First-principles data

[HSE06] LaZn4 intermetallic (space group Cmcm), (110) slab, 10.6 Å film (remark: doubtful: it includes the strain energy of another functional's geometry): surface formation energy = 1.02 J/m²
[r2SCAN] strontium gold silicide (SrAu3Si2) (space group C2/m), (100) slab, 7.3 Å film: surface formation energy = 0.80 J/m²
[r2SCAN] W5Mo3 intermetallic (space group R32), (10-10) slab, 10.2 Å film: surface formation energy = 3.61 J/m²
[EAM (force field)] Au(0001) surface, 9.8 Å film: surface formation energy = 0.79 J/m² [experiment: Au (fcc, Fm-3m): mean surface energy = 1.4 J/m² (solid surface tension)]
[MS0] barium vanadium nitride (BaVN3) (space group Cmcm), (100) slab, 8.5 Å film (remark: doubtful: it includes the strain energy of another functional's geometry): surface formation energy = 1.22 J/m²
[SevenNet-l3i5 (machine-learned potential)] Ag4SiO4(001) surface (space group P42/n), 9.3 Å film: surface formation energy = 0.56 J/m²
[LDA] silver nickel oxide (AgNiO2) (space group C2/c), (001) slab, 7.4 Å film (remark: doubtful: it includes the strain energy of another functional's geometry): surface formation energy = 1.04 J/m²
[r²SCAN+rVV10] Zr5RuCo4 (space group P4/mmm), (101) surface, 9.3 Å film (remark: doubtful: it includes the strain energy of another functional's geometry): surface formation energy = 2.67 J/m²
[MACE-MPA-0 (machine-learned potential)] LaCu2SnSb (space group P4/nmm), (110) surface, 8.8 Å film (remark: doubtful: the cells may differ in a second way, such as a distortion that only some of them made, so their differences needn't come from the stated change): surface formation energy = 0.72 J/m²
[MACE-MPA-0 (machine-learned potential)] Y2HfRh2 intermetallic (space group P4/mbm), (100) slab, 6.9 Å film: surface formation energy = 1.40 J/m²
[r2SCAN] mercury thallium tin iodide (HgTl2SnI4) (space group C2/m), (010) slab, 11.6 Å film: surface formation energy = 0.17 J/m²
[PET-OMat-S (machine-learned potential)] calcium zirconium vanadium oxide (CaZrV2O8) (space group I-4m2), (100) slab, 3.5 Å film: surface formation energy = 0.56 J/m²